First-principles data

compound  symmetry  theory  D(E) averaged from about 0.2 eV below to about 0.2 eV above E_F [states/eV per atom]  average electron speed at the Fermi level [10⁵ m/s]
TiRu3  Pm-3m  DFT-LDA  1.190  4.263